Calculated properties

Compound  Symmetry  Case  Functional  Remark  Result
zinc-blende GaAs  F-43m  interstitial Ir, in its lowest form at each charge  DFT (r2SCAN)  -  V_rel (q = 0) 18.6 Å³; minimum dE_f/dε over defect orientations for biaxial tensile strain in the (001) plane, charge state 0 -118 meV/%; biaxial strain coefficient of the defect formation energy ((001) plane, tensile positive), highest value over all orientations, charge state 0 -53 meV/%; dE_f/dε for uniaxial stress ∥ [110] (ε > 0 in tension, q = 0, min. over orientations) -75 meV/%; highest slope of formation energy vs. tensile strain among defect orientations, uniaxial stress along [110], charge 0 -8 meV/%
Ru(0001), with a full layer of H in fcc hollows  -  C atom (in C9H24NO3Si, which has no bond to the surface; bonded to 3 H and C; one of 3 alike) of reacted (3-aminopropyl)triethoxysilane (turned into C9H24NO3Si (with H from the slab, with no bond to the surface)), coverage 0.63 per nm²  PBEsol ΔSCF on r2SCAN+rVV10 geometries  not checked against measurements; other products may be lower; the hole is probably overscreened in this small cell  core-level C 1s binding-energy shift (relative to C bonded to 3 H and C in gaseous APTES, after adding the adsorbate-free surface's work function) -0.10 eV
isolated Au(ads) at step B (triangular microfacet) of Os(0001)  -  -  transition-state theory on r2SCAN+rVV10  this method missed its lab check on barriers  hopping rate per path for step descent at 25 °C 4.8e+06 s⁻¹; hopping rate per path for step descent at 100 °C 5.6e+07 s⁻¹; hopping rate per path for step descent at 250 °C 9.3e+08 s⁻¹; hopping rate per path for step descent at 400 °C 4.4e+09 s⁻¹
a-InGaZnO (In:Ga:Zn = 1:4:1)  -  O atom (bonded to 3 Ga; 3.67 Å from the defect) at interstitial H (charge +1; as a hydroxyl; nearest metals Ga at 2.4 Å, In at 2.8 Å, Ga at 2.8 Å, Ga at 3.0 Å and In at 3.1 Å)  HSE06 on r2SCAN geometries  such values missed their lab check; a learned potential made the glass  electric quadrupole coupling constant C_Q of the O-17 nucleus 4.52 MHz
Si3Ge (P-4m2) with Ti on 2.08% of the Si sites (7.5×10²⁰ cm⁻³)  -  ordered alloy, periodic array of neutral dopants, site beside 2 Si and 2 Ge, at the undoped r2SCAN lattice, no spin-orbit coupling  LAK on r2SCAN geometries  not checked against measurements  theoretical bandgap of the undoped material 0.929 eV
a 4-atom Au cluster on monolayer MoSe2  -  lowest flat-lying form  r2SCAN+rVV10  the flat form isn't level  shortest Au-Au internuclear distance in the cluster 2.66 Å; nearest-neighbour distance to surface Se 2.60 Å; net atomic charge summed over the cluster, Bader method -0.12 e; net Hirshfeld spin moment of the cluster 0.0 μ_B; E_adh, frozen free-cluster reference (positive = bound) 1.89 eV
quartz-type germanium oxide  -  Hf-vacancy pair (Hf_{Ge}–V_{Ge}), in its lowest form at each charge  hybrid DFT (HSE06)  depends on the cell's size; not checked against measurements  pressure coefficient of ε(0/-1) − E_V 136 meV/GPa; pressure derivative of the (0/-1) level depth below the conduction-band minimum -80 meV/GPa
Si (elemental silicon)  -  B-S pair (B_{Si}–S_{Si}), in its lowest form at each charge  hybrid DFT (HSE06)  -  V_rel (q = 0) -12.7 Å³; formation energy sensitivity to equibiaxial tensile strain in the (001) plane for the defect with charge 0, ∂E_form/∂ε 98 meV/%; dE_f/dε for uniaxial stress ∥ [110] (ε > 0 in tension, q = 0, min. over orientations) -2 meV/%; highest slope of formation energy vs. tensile strain among defect orientations, uniaxial stress along [110], charge 0 94 meV/%
amorphous In2O3 (a-In2O3)  -  In atom (bonded to 6 O at 2.12 to 2.31 Å), defect-free, quenched sample 7  r2SCAN with semicore states  such values missed their lab check, which had only other elements; a learned potential made the glass  quadrupole coupling constant C_Q of ¹¹⁵In 143 MHz
first transition state in the aqueous oxidation of the Si-Si bond of SiH(NH2)2-SiH3 (a cluster model of silicon-rich nitride) by peracetic acid  -  3 further explicit waters, etchant at 1 mol/L, multistep oxidation; at this point: Si-O forms  B3LYP-D4/C-PCM  -  Si–Si_LG distance (LG: leaving group) 2.347 Å; imaginary frequency (absolute value) 85 1/cm; forming Si–O bond distance 2.356 Å; ∠(incoming group···central atom–leaving group) 84 degrees
Si3N4/GaN (polar faces)  -  N atom (bonded to 4 Ga at 1.92 to 1.97 Å; 3.2 Å from the defect's centre; 6.0 Å into the GaN from the interface at the N face (000-1) of GaN) at an N vacancy (charge +1; 6.0 Å into the GaN from the interface at the N face (000-1) of GaN) in a stack  PBEsol ΔSCF on HSE06 geometries  atoms' shifts narrowly missed their lab check; one small model of the interface  N 1s XPS peak shift towards higher binding energy from the mean peak position inside defect-free GaN 0.39 eV; N 1s initial-state shift with respect to the average binding energy in the interior of the GaN without the defect 0.45 eV; screening contribution to the N 1s core-level shift, referenced to the average inside the GaN without the defect -0.06 eV
hcp Ti, (11-21)[1-100] symmetric tilt GB  -  pulled along its normal at 0 K with the lateral lattice held, 36-site bicrystal 5.1 Å across at its narrowest with boundaries 13 Å apart, 450 eV cutoff, strain counted from the clean bicrystal's length, tension positive  DFT-PBEsol  a lower structure of the boundary may exist; the cell's two boundaries interact; not fully relaxed  normal component of stress at 36% extension 12.9 GPa
single Mo atom adsorbed on monolayer 1T-PtSe2  -  -  rev-vdW-DF2  the same calculation in r2SCAN+rVV10 missed its lab check on metal adatoms; the adatom is metastable, as it's lower once it enters or rearranges the surface  E_ad, free-atom reference (negative for exothermic adsorption) -3.278 eV
InAs (F-43m) with 6.25% of the As atoms replaced by Sb (1.1×10²¹ cm⁻³)  -  periodic array of neutral dopants, at the undoped r2SCAN+rVV10 lattice, no spin-orbit coupling  LAK on r2SCAN geometries  not checked against measurements  VBM shift upon doping, with host-core alignment 0.070 eV; valence-band-edge spectral weight after doping 97 %; projection of the VBM state onto Sb 11 %; change in CBM energy due to doping, with the host atom cores as reference 0.088 eV; band-unfolding weight of the CBM state 98 %; Sb contribution to the conduction band minimum 2.7 %
isolated slab with 12 metal-atom layers built from bulk antipolar Pbca Hf0.5Zr0.5O2 in the (011) orientation  -  indexed on a 10.0 × 5.2 × 5.1 Å cell, Hf and Zr in alternate planes, bare  r2SCAN+rVV10  not checked against measurements  layer-resolved ECoN, cation layer 7 from the higher-E_vac surface 6.9; layer-resolved ECoN, cation layer 8 from the higher-E_vac surface 6.8; layer-resolved ECoN, cation layer 9 from the higher-E_vac surface 6.8; layer-resolved ECoN, cation layer 10 from the higher-E_vac surface 6.8; layer-resolved ECoN, cation layer 11 from the higher-E_vac surface 6.3; layer-resolved ECoN, cation layer 12 from the higher-E_vac surface 4.7
SiH2I2 on MnP-type RhSi(011) (axes b < a < c), Si termination, precovered with 8.2 I per nm²  -  1.58 nm² cell  optB88-vdW//rev-vdW-DF2  the same calculation in rev-vdW-DF2 missed its lab check on clean surfaces; an adsorbed state may be short-lived; it may split as it lands; it binds differently on the clean surface  weakening of adsorption relative to the clean surface (positive if weaker) 0.16 eV
monoclinic HfO2  P21/c  Nb on Hf's site next to Sn on Hf's site, charge 0, spin 1/2, about C1 symmetry, nucleus: O with 1 Nb at 2.16 Å and 3 Hf at 2.16 to 2.26 Å, 2.16 Å from the atom with the most spin  hybrid DFT (HSE06)  -  isotropic hyperfine parameter a for ¹⁷O 0.70 MHz; axial component of the ¹⁷O hyperfine tensor, (A∥ − A_iso)/2 -4.34 MHz; ¹⁷O C_Q -1.14 MHz; asymmetry parameter η 0.18; site spin magnetisation (Voronoi-cell integration) 0.037 electrons; atomic p spin population ρ_p (PAW sphere) 0.011 electrons
amorphous Ga-Zn oxide (Ga:Zn = 5:1)  -  Ga atom (bonded to 4 O; 2.80 Å from the defect) at interstitial H (charge +1; as a hydroxyl; nearest metals Ga at 2.4 Å, Ga at 2.4 Å, Ga at 2.8 Å, Zn at 2.9 Å and Ga at 3.0 Å)  LAK on r2SCAN geometries  such values missed their lab check; a learned potential made the glass  ⁷¹Ga C_Q -17.8 MHz
cubic boron nitride  -  Ni replacing B, charge 0, spin 3/2, about Td symmetry, nucleus: N with 4 B at 1.55 to 1.57 Å, 3.97 Å from the atom with the most spin, mean of 12 alike  r2SCAN on HSE06 geometries  in a test radical the isotropic part was over 25% off the all-electron value  a_iso(¹⁴N) 1.60 MHz; nitrogen-14 anisotropic hyperfine parameter (A∥ − a)/2 0.42 MHz
a-GaZnO (Ga:Zn = 2:1)  -  O atom (neighbours Ga at 1.76 Å (which has 4 O), Ga at 1.77 Å (4 O); 3.58 Å from the defect) at an O vacancy (charge +2; the missing O was bonded to 3 Ga and 1 Zn; nearest metals Ga at 2.4 Å, Ga at 2.4 Å, Ga at 2.5 Å, Zn at 2.7 Å and Zn at 3.0 Å), 1 eV broadening, energy scale calibrated to ZnO's measured peak  r2SCAN with half a core hole  such values missed their lab check; a learned potential made the glass; includes a lasting rearrangement of the glass  O K-edge absorption threshold (taken at a cross-section of 0.25 Mb) 531.65 eV; O K-edge XAS centroid (528–548 eV) 538.94 eV; energy position of peak 1 of 3 in the O K-edge X-ray absorption near-edge structure 534.5 eV; absorption peak position E_peak at the O K edge (peak 2 of 3) 538.6 eV; O K-edge XAS peak energy E_peak (3rd of 3) 545.9 eV
a shorted capacitor of tetragonal (P4mm) PbZr0.5Ti0.5O3 (001) between Ir(001) electrodes  -  16 cation planes thick, ending in (Zr,Ti)O2 below and PbO above, ordered alloy, fcc Ir strained to fit the film, abrupt single-domain model, polarized toward the top interface, at the interface that the polarization points away from  r2SCAN+rVV10  not checked against measurements  number of contacts per unit area between film O and electrode Ir atoms 12.6 per nm²; shortest O(film)–Ir(electrode) distance 2.03 Å; mean contact distance d(O_film–Ir_electrode) 2.03 Å; number of contacts per unit area between film Zr and electrode Ir atoms 12.6 per nm²; shortest Zr(film)–Ir(electrode) distance 3.03 Å; mean contact distance d(Zr_film–Ir_electrode) 3.04 Å
*SiF2 → *SiF + *F over Ir(100)  -  -  rev-vdW-DF2  not checked against measurements  surface reaction energy ΔE, each adsorbate in its own cell 0.30 eV
clean Mo(110)  -  W atom (in Cl2W; bonded to 2 Cl, and to 4 Mo of the surface) of reacted WCl6 (split into Cl2W (on Mo) and 4 × Cl (on Mo)), coverage 0.89 per nm²  PBEsol ΔSCF on r2SCAN+rVV10 geometries  its lab check passed, but had no case like this; its calibration, in a metal, may not carry over; other products may be lower; less sure for a transition metal in a compound  BE(W 4f7/2) relative to the Fermi edge with single-line experimental calibration 31.17 eV
a-InGaZnO (In:Ga:Zn = 3:1:1)  -  O atom (bonded to 2 In and 2 Zn; 3.98 Å from the defect) at interstitial H (charge -1; as H on metal; nearest metals In at 1.9 Å, In at 1.9 Å, Ga at 3.2 Å, Ga at 3.3 Å and Ga at 3.3 Å)  LAK on r2SCAN geometries  such values missed their lab check; a learned potential made the glass; usually not the lowest form at this charge  electric quadrupole coupling constant C_Q of the O-17 nucleus 2.61 MHz
tetragonal CuAl2 (copper dialuminide)  I4/mcm  silicon atoms randomly occupying aluminum lattice sites, 11.9 per 100 lattice sites, or 18% of the Al sites  DFT-PBEsol  -  RMS atomic displacement from lattice sites 0.06 Å; ε_max, largest principal strain against the volume-matched perfect crystal, in any cell, ±2 pp 1.3 %
a-InGaZnO4 (6.9 OH/nm²)  -  N atom (in C4H13HfN2O; bonded to 2 C and Hf, and to Ga of the surface) of the adsorbed product of the step O-Hf(NMe2)3* + H2O → O-Hf(NMe2)2(OH)* + HNMe2 (earlier: Hf(NMe2)4 binds at O-H and loses NMe2 as HNMe2), coverage 0.86 per nm²  PBEsol ΔSCF on r2SCAN+rVV10 geometries  its lab check passed, but had no case like this; one small patch, and a learned potential made the glass; the surface is metastable, as it has a lower form; the product may have lower forms  BE(N 1s) relative to E_vac of the surface prior to adsorption (single-line experimental calibration) 403.72 eV
wurtzite Al0.75Sc0.25N with Mg on 2.08% of the cation sites and Si on 2.08% of the cation sites  -  stress-free, one quasi-random Al34Sc12SiMgN48 cell, lowest unconstrained path found for polarization reversal in 48 formula units  HSE06 on r2SCAN+rVV10 geometries  not checked against measurements  polarization switching barrier 71.7 meV per formula unit
H interstitial near the Si(001) interface with SiO2  -  2.7 Å into the amorphous SiO2 from interface 1, bonded to 1 O at charge +1, bonded to 1 Si at charge -1  HISS  one site in one model; a metastable level in HSE06; the same calculation in HSE06 missed its lab check  (0/-1) charge transition level above the Si VBM 0.89 eV
gaseous GaCl3(NH3)  -  name: amminetrichlorogallium  binary-encounter-Bethe (BEB) theory on Hartree-Fock orbitals with an ωB97M-V threshold  this method missed its lab check  σ_max (total electron-impact ionization) 14.6 Å²
tetragonal (P42/nmc) HfO2 with Al on 3.12% of the cation sites and P on 3.12% of the cation sites  -  stress-free, one quasi-random Hf30AlPO64 cell  r2SCAN+rVV10  this method missed its lab check; a more distorted form of the stress-free polar phase is lower; the tetragonal cell is distorted, and is tetragonal only on average  energy relative to the polar orthorhombic Pca2_1 phase -21.7 meV per formula unit
Si–O bond cleavage in SiF3-OSi(OH)3 (a cluster model of SiO2) by H3PO4 together with H3O⁺ in aqueous solution  -  3 further explicit waters, etchant at 1 mol/L, its parts already together, associative path  B3LYP-D4/C-PCM  this method missed its lab check  increase in Gibbs energy at 25 °C across the pair of points setting the barrier in ωB97M-V 48.0 kJ/mol
Ge (germanium)  Fd-3m  periodically ordered alloy containing 1 Sn_Ge per 8 Ge lattice sites, neutral Ge7Sn cell of symmetry P-43m, in shear on (111) along [11-2], other stresses relaxed  RPBE  -  Cauchy shear stress at 1.4% shear strain 0.43 GPa; Cauchy shear stress at 3.5% shear strain 1.05 GPa; Cauchy shear stress at 7% shear strain 1.99 GPa; Cauchy shear stress at 10.5% shear strain 2.80 GPa; Cauchy shear stress at 14% shear strain 3.47 GPa; Cauchy shear stress at 17.5% shear strain 3.95 GPa